First-principles data

transition-state theory on RPBE//r2SCAN+rVV10 predicts that the reaction GeH3* → GeH2* + H* (decomposition of an adsorbed fragment; the group's H moves to a surface Si atom that is two bonds from its site, and its Ge atom bonds to a surface Si atom that is bonded to its site) at two neighbouring rebonded atoms at a step's foot (Si-GeH3 and Si-H) on otherwise clean silicon (001) surface with (2×1) terraces separated by rebonded SB steps (4.73 nm² surface cell) (remark: r2SCAN+rVV10 missed its lab check on barriers; a bare dimer is flat rather than buckled in some state; a spin crossing wasn't calculated; its electronic state is in doubt; the steps were kept buckled, though a level form with spins is lower in some methods) has a log10 of the rate coefficient for crossing the barrier, in s⁻¹, at 400 °C of 8.9, a log10 of the rate coefficient for crossing the barrier, in s⁻¹, at 600 °C of 9.8, a log10 of the rate coefficient for crossing the barrier, in s⁻¹, at 800 °C of 10.4 and a log10 of the rate coefficient for crossing the barrier, in s⁻¹, at 1000 °C of 10.8.

r²SCAN gives Ti migration by the interstitial mechanism in WC [P-6m2] a Bader charge on Ti at the saddle point of 0.91 e, a transition-state titanium magnetic moment of 0 μB, a relaxation volume at the saddle point of 16.1 Å³, a nearest titanium-carbon distance at the transition state of 2.15 Å and a nearest titanium-tungsten distance at the transition state of 2.18 Å.

LAK on r2SCAN geometries predicts that a Ga atom (bonded to 4 O; to 5 O without the defect; 3.01 Å from the defect) at an O vacancy holding two H (charge +2; as one H on metal and a hydroxyl; the missing O was bonded to 2 In and 2 Ga; nearest metals Ga at 1.9 Å, In at 2.2 Å, In at 2.3 Å, Ga at 3.3 Å and Ga at 3.5 Å) in amorphous In-Ga-O with In:Ga = 2:1 (remark: such values missed their lab check; a learned potential made the glass) has a ⁷¹Ga quadrupole coupling C_Q (eQV_zz/h) of -14.7 MHz.

r2SCAN+rVV10 gives an N atom (in C9H17N2Zr; bonded to 2 C and Zr; accepting an H bond from N; one of 2 alike) of the adsorbed product of the step N-H* + ZrCp(NMe2)3 → N-Zr(C5H5)(NMe2)2* + HNMe2 on AlN(10-10), with one NH2 on each top Al and one H on each top N (coverage 1.08 per nm²) (remark: the product may have lower forms) a N-C bond distance of 1.45 Å, a N-Zr bond distance of 2.18 Å, a hydrogen-bond distance to the H of the donor N–H group of 2.18 Å and a height h above the top non-H atom of the adsorbate-free slab of 2.2 Å.

optB88-vdW//rev-vdW-DF2 gives the IrF6* → IrF5* + F* step on IrSi(011) with Si termination, axes b < a < c, and 7.6 Cl per nm² preadsorbed (surface cell area 1.57 nm²) (remark: the same calculation in rev-vdW-DF2 missed its lab check on clean surfaces' barriers; the barrier may be too high, as the path starts above the reactants' lowest state; the layer rearranges into a higher form than its reference, and a lower one may exist; the saddle is mainly another motion than the bond's breaking; the clean surface's value is doubtful) a ΔE_a,app (covered − clean), with gas-phase reference states of 2.15 eV.

HSE06 gives Sn on the Hf site (SnHf) in monoclinic hafnium(IV) oxide [P21/c] (remark: a further charge may be stable) a most positive stable charge of 0.00 e and a minimum stable charge q_min of -2 e.

PBEsol at r2SCAN's lattice predicts that O on P's site next to interstitial H in zinc-blende GaP [F-43m] (charge +2, Cs symmetry, local vibrational mode: the highest of 4, mainly a stretch of O-H) has a harmonic mode frequency ω (64-site supercell, Brillouin zone sampled at one point) of 3417 cm-1.

PBEsol predicts that 8-formula-unit perovskite SrZrO3 supercell with 1 La_Sr and 1 K_Sr (min-energy config. found, stress = 0, SG Pm, axes a_pc ≤ b_pc ≤ c_pc) (remark: not checked against measurements; includes local shifts around the defects) has a mean Zr polar displacement ⟨u_a⟩ of 0.000 Å, a mean Zr polar displacement ⟨u_b⟩ of 0.011 Å and a mean polar off-centring of zirconium along the c axis of 0.021 Å.

DD-PBE0 on HSE06 geometries predicts that the Na-Al pair (Na_i–Al_Si) in α-quartz silicon(IV) oxide (charge -1, spin 1/2, about C1 symmetry, nucleus: O with 2 Si at 1.60 to 1.61 Å, 3.83 Å from the atom with the most spin) (remark: this charge is never the stable one) has an a_iso(¹⁷O) of -11.2 MHz, an anisotropic ¹⁷O hyperfine coupling constant b (A∥ = a + 2b) of -0.97 MHz, an e²qQ/h for ¹⁷O of -5.47 MHz and a spin-up minus spin-down electron count in the atom's Voronoi cell of 0.028 electrons.

r2SCAN+rVV10 predicts that the band of the antisymmetric deformation of CH3 bonded to N (mixed with the umbrella of CH3 bonded to N; the lower in wavenumber of 2 such; 2 modes per cell) at the reacting site after the step SiMe3(NMe2) → SiMe3* + NMe2* on bare (10-10) surface of GaN (cell area 1.0 nm²) (remark: the product may have lower forms) has an ω_harm (lowest mode of the band) of 1430 cm-1 and a harmonic wave number of the uppermost mode in the band of 1434 cm-1.

G0W0@ωB97X-D3(BJ)//ωB97X-D3(BJ) gives gaseous Zr(OMe)4(OH2) (name: aquatetramethoxozirconium) (remark: not checked against measurements) an E_B of occupied level 13 (numbered from the HOMO, degenerate levels grouped) of 19.3 eV, an E_B of occupied level 14 (numbered from the HOMO, degenerate levels grouped) of 21.5 eV, an E_B of occupied level 15 (numbered from the HOMO, degenerate levels grouped) of 29.5 eV, an E_B of occupied level 16 (numbered from the HOMO, degenerate levels grouped) of 32.9 eV and an E_B of occupied level 17 (numbered from the HOMO, degenerate levels grouped) of 37.0 eV.

r²SCAN gives MgZnO2 (Pmc21) with 6.25% of the Zn sites occupied by In (1.3×10²¹ cm⁻³) (periodically doped ordered alloy, neutral impurities, r2SCAN cell parameters from before doping, excluding SOC) (remark: the same calculation in HSE06 missed its lab check) an E_F − E_V of 3.471 eV, an upward shift of the absorption onset energy of 0.826 eV, an optical effective mass of electrons m*_opt of 0.521 mₑ and an unscreened free-carrier plasma energy of 1.87 eV.